Simulation summary

## Rb3Ag3Bi2 (R-3m, #166)
r2SCAN+rVV10 results
shear modulus: 9.5 GPa
Young's modulus: 24.7 GPa

## TiNbIn2 (P4/mmm, #123)
r2SCAN results
shear modulus: 59 GPa
Young's modulus: 153 GPa

## BeB6 (Fm-3m)
PBE results
shear modulus: 105 GPa
Young's modulus: 269 GPa

## Tm2Te4O11 (C2/c, #15)
r2SCAN+rVV10 results
shear modulus: 49 GPa
Young's modulus: 122 GPa

## ScWC2 (I41/amd, #141)
PBE results
shear modulus: 192.1 GPa
Young's modulus: 465 GPa

## Heusler Pd2HfAl (Fm-3m, #225)
r2SCAN results
shear modulus: 22 GPa
Young's modulus: 64 GPa

## MgSb2O6 (magnesium antimonate) (P-31m, #162)
r2SCAN+rVV10 results
shear modulus: 38 GPa
Young's modulus: 95 GPa

## LiVO3 (lithium metavanadate) (Ama2, #40)
r2SCAN+rVV10 results
shear modulus: 17.1 GPa
Young's modulus: 44.9 GPa

## Li2EuBe2Ge2 (R-3m)
r2SCAN+rVV10 results
shear modulus: 35 GPa
Young's modulus: 83 GPa

## Ti6GaPb (P-6m2, #187)
PBE results
shear modulus: 26 GPa
Young's modulus: 72 GPa

## KNaBe2F6 (C2/m)
r2SCAN results
shear modulus: 15 GPa
Young's modulus: 39.1 GPa

## Rb7Mn8F23 (Amm2)
r2SCAN+U results
shear modulus: 29 GPa
Young's modulus: 76 GPa

## LiIn (Fd-3m, #227)
r2SCAN results
shear modulus: 20 GPa
Young's modulus: 51 GPa

## CsCl-type TiOs
PBE results
shear modulus: 134 GPa
Young's modulus: 341 GPa

## TaPb2 (I4/mmm, #139)
r2SCAN results
shear modulus: 36 GPa
Young's modulus: 92 GPa

## EuBi2 (I41/amd, #141)
r2SCAN results
shear modulus: 21 GPa
Young's modulus: 53 GPa

## TaVCo (Cmcm, #63)
r2SCAN results
shear modulus: 98 GPa
Young's modulus: 257 GPa

## LiTc (P-6m2, #187)
r2SCAN results
shear modulus: 47 GPa
Young's modulus: 125 GPa

## YCu2 (P6/mmm)
r2SCAN results
shear modulus: 20 GPa
Young's modulus: 55 GPa

## ScTcSn4 (I4/mcm)
r2SCAN results
shear modulus: 62 GPa
Young's modulus: 153 GPa

## Tl2ThUO6 (Fm-3m, #225)
r2SCAN+U results
shear modulus: 50 GPa
Young's modulus: 134 GPa

## ScMgAg (P4/nmm)
r2SCAN results
shear modulus: 35 GPa
Young's modulus: 87 GPa

## RbCuTiTe3 (P21/m, #11)
r2SCAN+rVV10 results
shear modulus: 14 GPa
Young's modulus: 36 GPa

## MoBO4 (I41/amd, #141)
r2SCAN results
shear modulus: 134 GPa
Young's modulus: 343 GPa